Relaxed structures from a DFT study of interstitial H near the interface of Si3N4 on the polar faces of GaN

They can include metastable forms and reference structures, such as a clean host or a free molecule. Learned potentials proposed many of the starting structures, and made any amorphous part.

A periodic cell (Ga150H43N292Si100, net moment 1 μB), relaxed in HSE06:
585
Lattice="11.0371 11.4701 0 -11.9201 11.4701 0 -0.2932 -0.2245 23.9293" pbc="T T T"
H -4.236 10.31 0.023
H 7.241 10.305 0.028
N 9.717 12.691 0.45
N 0.027 6.62 0.542
N -1.762 12.699 0.451
N -0.416 18.099 0.538
N -2.298 4.393 0.685
N -2.739 15.873 0.686
N 0.76 3.557 0.837
N 2.165 8.854 0.84
N -0.94 9.633 0.79
N -7.174 11.082 0.78
N 4.303 11.083 0.784
N -4.927 13.433 0.818
N 6.551 13.43 0.819
N -8.082 14.177 0.839
N 3.397 14.181 0.839
N 0.317 15.036 0.839
N -5.789 16.448 0.761
N 5.689 16.446 0.755
N 1.723 20.326 0.837
N -1.385 21.103 0.793
N 3.055 5.772 0.885
N -3.173 7.354 0.926
N -6.215 8.076 0.896
N 5.264 8.075 0.902
N -10.235 11.898 0.864
N 1.243 11.9 0.864
N 2.612 17.245 0.882
N -3.617 18.827 0.93
N -4.061 10.402 1.011
N 7.415 10.399 1.016
Ga -1.344 7.836 1.349
Ga -2.248 10.969 1.321
Ga 9.228 10.967 1.325
Ga -3.183 13.97 1.257
Ga 8.296 13.963 1.256
Ga 0.401 1.674 1.366
Ga -0.529 4.868 1.413
Ga 4.753 6.258 1.418
Ga 1.779 7.026 1.367
Ga 0.84 10.18 1.397
Ga -0.039 13.15 1.364
Ga -6.23 14.642 1.409
Ga 5.249 14.641 1.409
Ga -0.972 16.346 1.415
Ga 4.311 17.729 1.41
Ga 1.335 18.498 1.364
Ga -1.789 19.309 1.354
Ga 0.396 21.649 1.397
Ga 2.581 4.078 1.465
Ga -3.634 5.558 1.45
Ga -7.564 9.333 1.496
Ga 3.915 9.333 1.5
Ga -5.392 11.739 1.452
Ga 6.085 11.737 1.456
Ga -8.545 12.366 1.456
Ga 2.934 12.369 1.456
Ga 2.139 15.551 1.464
Ga -4.076 17.032 1.457
Ga -4.48 8.613 1.557
Ga 6.997 8.612 1.567
N 0.353 1.742 3.341
N -0.511 4.834 3.335
N -1.371 7.848 3.31
N -2.259 10.941 3.299
N 9.217 10.938 3.304
N -0.088 13.215 3.34
N -3.123 13.979 3.273
N 8.356 13.975 3.273
N -0.955 16.307 3.336
N -1.817 19.319 3.317
N 2.569 4.002 3.408
N -3.603 5.551 3.373
N 4.816 6.32 3.389
N 1.691 7.092 3.353
N -7.572 9.366 3.413
N 3.91 9.365 3.418
N 0.815 10.124 3.369
N -5.388 11.668 3.404
N 6.09 11.666 3.408
N -8.445 12.42 3.407
N 3.035 12.419 3.407
N -6.267 14.735 3.37
N 5.212 14.734 3.369
N 2.127 15.472 3.407
N -4.046 17.023 3.38
N 4.374 17.79 3.381
N 1.246 18.563 3.35
N 0.369 21.594 3.369
N -4.476 8.616 3.46
N 7.001 8.614 3.47
Ga 0.802 3.511 3.997
Ga -2.267 4.27 3.976
Ga 3.024 5.808 3.98
Ga -0.052 6.603 4.014
Ga -3.126 7.338 4.009
Ga 2.123 8.863 4.026
Ga -0.948 9.649 3.976
Ga -4.022 10.43 4.006
Ga 7.454 10.429 4.014
Ga -10.239 11.923 3.986
Ga 1.241 11.924 3.986
Ga -1.83 12.711 3.992
Ga 9.649 12.707 3.995
Ga -4.908 13.47 3.957
Ga 6.57 13.468 3.957
Ga -8.019 14.206 4.028
Ga 3.459 14.206 4.027
Ga 0.359 14.984 3.995
Ga -2.71 15.743 3.983
Ga -5.818 16.503 4.023
Ga 5.661 16.504 4.014
Ga 2.581 17.279 3.973
Ga -0.496 18.074 4.017
Ga -3.571 18.807 4.022
Ga 1.678 20.333 4.022
Ga -1.393 21.118 3.983
Ga -6.249 8.087 4.052
Ga 5.229 8.085 4.066
Ga -7.135 11.16 4.056
Ga 4.343 11.158 4.061
N -2.259 4.281 5.926
N 3.024 5.81 5.947
N -3.132 7.354 5.949
N -0.95 9.654 5.933
N -4.912 13.464 5.929
N 6.567 13.463 5.931
N 0.366 14.989 5.95
N -2.706 15.753 5.934
N 2.578 17.282 5.938
N -1.395 21.123 5.943
N -1.385 1.225 5.959
N 0.811 3.515 5.953
N -5.362 5.043 5.956
N -0.063 6.589 5.961
N -6.251 8.107 5.984
N 5.227 8.102 6.001
N -9.35 8.881 5.969
N 2.135 8.88 5.973
N -4.023 10.422 5.956
N 7.452 10.419 5.966
N -7.135 11.167 5.998
N 4.345 11.163 6.003
N -10.232 11.932 5.96
N 1.248 11.933 5.96
N -1.828 12.7 5.954
N -8.017 14.219 5.978
N 3.461 14.218 5.976
N -5.804 16.509 5.965
N -0.51 18.059 5.964
N -3.58 18.821 5.965
Ga -3.588 5.563 6.548
Ga 0.381 1.736 6.621
Ga -2.712 2.5 6.578
Ga 2.579 4.03 6.598
Ga -0.495 4.795 6.587
Ga -6.699 6.312 6.584
Ga 4.784 6.305 6.603
Ga 1.716 7.091 6.594
Ga -1.373 7.885 6.596
Ga -4.473 8.632 6.569
Ga 7.003 8.633 6.589
Ga -7.586 9.38 6.607
Ga 3.896 9.379 6.623
Ga -10.672 10.156 6.62
Ga 0.81 10.155 6.615
Ga -2.261 10.918 6.607
Ga 9.212 10.915 6.618
Ga -5.359 11.686 6.595
Ga 6.117 11.685 6.604
Ga -8.474 12.442 6.619
Ga 3.008 12.439 6.622
Ga -0.061 13.209 6.617
Ga -3.157 13.97 6.584
Ga -6.245 14.72 6.592
Ga 5.233 14.723 6.583
Ga 2.135 15.501 6.591
Ga -0.941 16.265 6.591
Ga -4.036 17.03 6.569
Ga 1.269 18.561 6.59
Ga -1.819 19.353 6.606
N -2.709 2.51 8.528
N -0.478 4.802 8.539
N -3.585 5.584 8.482
N -6.698 6.315 8.527
N 1.723 7.098 8.536
N -1.364 7.916 8.546
N -4.479 8.64 8.513
N 6.996 8.643 8.536
N -7.59 9.373 8.545
N -3.16 13.979 8.536
N -6.251 14.717 8.543
N 5.23 14.729 8.534
N 2.137 15.499 8.548
N -0.928 16.27 8.543
N -4.039 17.047 8.506
N 1.273 18.569 8.532
N 0.391 1.736 8.594
N 2.581 4.029 8.557
N 4.791 6.298 8.551
N 3.896 9.372 8.566
N -10.667 10.156 8.591
N 0.817 10.152 8.583
N -2.261 10.919 8.568
N 9.206 10.916 8.582
N -5.37 11.676 8.556
N 6.105 11.679 8.567
N -8.474 12.448 8.573
N 3.011 12.441 8.577
N -0.053 13.21 8.585
N -1.814 19.383 8.556
Ga -2.267 4.315 9.113
Ga -5.346 5.056 9.113
Ga -0.048 6.614 9.135
Ga -3.138 7.371 9.112
Ga -6.245 8.105 9.129
Ga 5.234 8.09 9.15
Ga -2.714 15.781 9.13
Ga -0.496 18.08 9.139
Ga -3.588 18.836 9.13
Ga -1.389 1.235 9.191
Ga 0.838 3.522 9.237
Ga 3.016 5.809 9.202
Ga -9.346 8.869 9.218
Ga 2.134 8.87 9.223
Ga -4.032 10.41 9.182
Ga 7.433 10.416 9.213
Ga -7.158 11.155 9.17
Ga 4.325 11.155 9.203
Ga -1.831 12.709 9.188
Ga -4.924 13.459 9.186
Ga 6.561 13.468 9.168
Ga -8.02 14.23 9.213
Ga 3.457 14.229 9.203
Ga 0.395 14.993 9.235
Ga -5.79 16.496 9.161
Ga 2.572 17.28 9.188
Ga -0.929 9.69 9.282
Ga -10.211 11.92 9.279
Ga 1.263 11.918 9.265
Ga -1.378 21.158 9.288
N -2.267 4.36 11.037
N -5.325 5.065 11.049
N -3.122 7.4 11.029
N -3.58 18.863 11.045
N -1.409 1.245 11.131
N 3.01 5.813 11.15
N -0.051 6.651 11.055
N -6.229 8.088 11.065
N 5.245 8.052 11.087
N -7.195 11.112 11.105
N -1.856 12.725 11.128
N 6.569 13.477 11.127
N -2.718 15.821 11.055
N -5.773 16.462 11.113
N 2.568 17.284 11.134
N -0.5 18.114 11.058
N 0.836 3.534 11.235
N -9.332 8.844 11.176
N 2.147 8.845 11.185
N -4.044 10.409 11.151
N 7.403 10.428 11.2
N 4.293 11.107 11.153
N 1.264 11.898 11.223
N -4.922 13.441 11.153
N -8.018 14.237 11.168
N 3.472 14.24 11.154
N 0.397 15.006 11.231
N -0.922 9.752 11.319
N -10.198 11.903 11.258
N -1.373 21.222 11.323
Ga -0.503 4.881 11.639
Ga -2.683 2.582 11.678
Ga -3.59 5.647 11.687
Ga -6.682 6.299 11.677
Ga 4.803 6.254 11.716
Ga -1.379 7.909 11.735
Ga -4.471 8.604 11.696
Ga 6.993 8.601 11.72
Ga -7.549 9.31 11.744
Ga -5.438 11.638 11.712
Ga -3.142 14.044 11.696
Ga 5.246 14.772 11.662
Ga -0.951 16.343 11.652
Ga -4.044 17.103 11.723
Ga -1.828 19.373 11.736
Ga 0.359 1.717 11.845
Ga 1.68 7.063 11.821
Ga 3.93 9.287 11.75
Ga 6.024 11.701 11.757
Ga -0.081 13.184 11.832
Ga -6.248 14.693 11.773
Ga 1.236 18.53 11.811
Ga 2.614 4.06 11.921
Ga -2.347 11.014 11.857
Ga 9.12 11.011 11.874
Ga -8.427 12.445 11.856
Ga 3.021 12.448 11.879
Ga 2.179 15.527 11.913
Ga -10.553 10.112 12.006
Ga 0.931 10.123 12.007
H 0.226 1.504 13.389
H -8.166 12.588 13.443
H 3.041 12.561 13.435
H -0.216 12.971 13.373
N -2.418 2.954 13.521
N -5.807 11.474 13.546
N -0.648 5.216 13.572
N -3.386 5.751 13.618
N 5.025 6.087 13.612
N -6.514 6.203 13.577
N -1.485 7.805 13.633
N -4.479 8.291 13.589
N 6.975 8.266 13.602
N 5.701 11.869 13.622
N -2.975 14.421 13.551
N -1.117 16.667 13.583
N -3.828 17.245 13.64
N -1.922 19.285 13.632
N 1.41 7.13 13.747
N -7.423 8.744 13.744
N 4.06 8.672 13.749
N 5.364 14.98 13.68
N 0.963 18.601 13.734
N 2.979 4.268 13.797
H 6.242 15.51 13.784
N 2.542 15.732 13.794
N -2.894 11.467 13.932
N -6.327 14.589 13.87
H 0.019 4.55 13.992
N -9.925 9.81 13.955
N 1.552 9.807 13.986
N 8.564 11.495 13.987
H -0.454 15.999 14.008
Si -2.267 4.579 14.059
H -7.249 9.685 14.124
H -5.355 14.832 14.086
Si -2.756 16.043 14.08
Si -3.079 7.404 14.15
Si 5.497 7.593 14.207
Si -5.992 7.679 14.184
H 4.26 9.581 14.178
Si -3.519 18.89 14.153
Si -0.208 6.841 14.27
Si 4.117 16.211 14.312
Si -0.658 18.302 14.262
Si -7.343 16.1 14.364
H 0.491 2.655 14.458
Si 2.384 8.336 14.498
H -2.165 10.961 14.479
H 9.279 10.96 14.527
Si 5.541 13.384 14.516
H 0.011 14.089 14.458
Si 1.943 19.811 14.475
Si -4.515 11.17 14.62
Si -6.309 12.795 14.582
Si 6.917 11.36 14.726
Si -3.086 13.185 14.711
Si 8.553 13.218 14.711
N 0.593 3.419 15.128
N 0.112 14.855 15.127
H 4.075 11.505 15.155
Si 2.21 3.907 15.265
Si -10.579 10.583 15.259
Si 0.858 10.553 15.292
N -4.66 12.834 15.288
Si 1.747 15.335 15.258
N 7.002 13.019 15.403
N -10.37 12.257 15.518
N 0.985 12.233 15.551
N -2.211 4.324 15.721
N -0.85 10.575 15.716
N -2.697 15.784 15.742
N -1.236 22.118 15.697
N 2.858 14.11 15.845
N -8.533 14.19 15.843
N -1.275 1.849 15.929
N -5.785 7.643 15.893
N 5.692 7.648 15.917
N -3.013 7.824 15.862
N -4.879 10.159 15.926
N 6.47 10.217 15.904
N -7.248 11.913 15.903
N -1.836 13.291 15.917
N -3.454 19.365 15.852
N -0.377 6.783 16.022
N 4.249 16.234 16.047
N -0.834 18.244 16.01
N -7.205 16.275 16.099
Si -0.8 3.475 16.168
N -8.671 8.028 16.162
N 2.827 8.048 16.183
N 3.88 11.561 16.154
Si -1.29 14.909 16.162
Si -0.043 0.791 16.318
Si -0.61 12.213 16.308
Si -8.873 12.628 16.282
H -2.416 5.084 16.353
N 1.968 5.247 16.405
Si -4.438 8.569 16.441
Si 7.021 8.625 16.417
Si 2.444 12.587 16.373
H -2.848 16.565 16.365
N 1.516 16.692 16.393
Si -1.676 7.555 16.908
Si -7.102 7.902 16.893
Si 4.381 7.865 16.944
N -10.184 10.004 16.894
N 1.266 9.976 16.933
Si -6.197 10.842 16.92
Si 4.076 14.709 16.901
Si -2.12 19.046 16.893
Si -7.371 14.778 16.987
Si 5.179 10.746 17.05
H 5.936 13.406 17.079
H -5.495 13.488 17.071
Si 0.059 17.2 17.144
Si 3.452 5.346 17.22
Si 0.512 5.748 17.162
Si 3.021 16.807 17.19
Si -0.383 10.149 17.335
Si -0.795 21.646 17.308
N -7.227 9.553 17.523
N -0.377 4.208 17.62
Si -8.96 9.143 17.594
Si 2.507 9.12 17.634
N -0.846 15.66 17.609
N 4.271 9.423 17.709
N 5.174 13.697 17.695
N -6.221 13.793 17.724
H -4.663 6.024 17.84
H -5.114 17.502 17.835
N -9.309 12.795 17.929
N -1.615 20.367 17.941
N -0.116 0.288 18.029
N -1.2 8.872 17.973
N -0.63 11.736 18.026
N 2.02 12.83 17.99
N -2.074 6.394 18.092
N 4.067 6.634 18.122
N 7.086 8.77 18.139
N -2.525 17.886 18.076
N 3.635 18.125 18.08
N 3.505 3.957 18.206
N -4.396 8.743 18.155
N 6.368 11.536 18.204
N -5.071 11.562 18.181
N 3.082 15.416 18.168
H -9.846 12.046 18.337
H 1.457 12.116 18.423
N 0.61 6.728 18.601
N 0.161 18.198 18.578
H -3.169 13.595 18.659
H 8.321 13.591 18.659
Si -3.547 5.962 18.799
Si -3.993 17.443 18.787
Si -4.114 10.331 18.888
Si 7.367 10.34 18.898
Si -9.238 14.162 18.949
Si -1.406 3.87 19.048
Si 2.22 14.203 18.955
Si -1.855 15.34 19.047
N -1.811 2.188 19.113
N -2.273 13.658 19.132
Si -6.011 12.72 19.159
Si 5.427 12.71 19.165
N -3.12 4.396 19.337
N -9.367 8.825 19.328
N -3.565 15.879 19.332
Si -1.102 0.665 19.43
Si -0.908 6.488 19.379
N 2.086 8.816 19.371
Si -1.575 12.128 19.445
Si -1.356 17.967 19.362
N -2.516 10.642 19.534
N 8.978 10.659 19.502
Si -1.812 20.749 19.639
Si -4.981 8.093 19.717
Si 6.491 8.102 19.708
Si -1.384 9.267 19.67
Si 4.276 6.241 19.843
Si 3.834 17.718 19.808
Si 1.16 18.714 19.927
N 1.307 3.002 19.971
Si 1.599 7.237 19.964
N -6.937 11.377 19.959
N 4.51 11.368 19.966
N 0.859 14.497 19.995
N -0.544 4.953 20.081
N -8.097 13.732 20.131
N 3.37 13.735 20.121
N -0.994 16.435 20.072
N -3.983 6.83 20.247
N -6.491 16.342 20.185
N 4.984 16.347 20.171
N -4.423 18.313 20.234
N 2.561 5.828 20.287
N -1.583 7.736 20.333
N -6.59 7.895 20.26
N 4.895 7.885 20.292
N -4.847 9.72 20.322
N 6.634 9.721 20.324
N 2.121 17.308 20.257
N -2.027 19.224 20.311
Si -4.369 4.015 20.432
N -5.514 13.925 20.368
N 5.949 13.924 20.351
Si -4.806 15.495 20.436
N -9.778 11.766 20.507
N 1.679 11.763 20.539
Si 1.129 4.63 20.619
N -0.044 9.865 20.623
Si -9.759 10.04 20.573
Si 1.703 10.036 20.607
Si 0.676 16.12 20.62
N -0.467 21.337 20.59
Si -6.696 9.713 20.803
Si 4.768 9.704 20.811
Si -8.143 12.171 20.808
Si 3.313 12.179 20.812
Si -7.015 14.802 20.766
Si 4.451 14.81 20.753
N -0.485 0.913 21.146
Si 1.135 1.577 21.059
H -0.399 10.685 21.127
Si 0.681 13.059 21.07
H -0.822 22.149 21.107
N -0.94 12.391 21.152
Si -2.793 7.337 21.475
H 0.15 8.196 21.516
Si -3.233 18.821 21.462
N 0.254 18.814 21.54
H -0.289 19.675 21.487
N 0.693 7.335 21.566
N -8.337 9.868 21.667
N 3.131 9.858 21.692
Si -4.217 10.063 21.918
Si 7.257 10.062 21.921
N -4.117 4.272 22.17
N -3.553 11.721 22.169
N 7.929 11.72 22.158
N -4.556 15.757 22.173
N 0.769 4.804 22.326
N -3.285 8.709 22.323
N 8.198 8.715 22.323
N 0.325 16.291 22.327
N -1.939 5.995 22.367
N -5.949 10.119 22.405
N 5.525 10.124 22.405
N -7.398 15.078 22.42
N 4.075 15.082 22.41
N -2.379 17.481 22.358
Si -1.673 1.233 22.512
N 1.677 2.28 22.543
N -1.36 3.007 22.528
H -4.355 12.258 22.515
H 7.126 12.264 22.489
N -7.845 12.386 22.481
N 3.628 12.39 22.482
Si -2.119 12.713 22.517
N -1.802 14.49 22.531
H -5.985 6.098 22.551
H 5.484 6.1 22.558
Si -0.173 6.208 22.65
N 1.229 13.76 22.552
Si -0.615 17.696 22.642
Si -2.513 4.369 22.838
Si -2.952 15.854 22.839
Si -6.134 16.175 22.938
Si 5.344 16.171 22.933
Si 0.377 3.328 23.045
Si -7.423 10.807 22.96
Si 4.05 10.81 22.963
Si -8.492 13.856 23.049
Si 2.983 13.861 23.049
Si -0.067 14.814 23.048
H -1.298 9.394 23.7
H 1.485 20.105 23.747
H -1.747 20.863 23.704
H -3.516 7.295 23.847
H -6.469 7.909 23.808
H 5.012 7.908 23.815
H 1.931 8.633 23.75
H -3.959 18.766 23.851
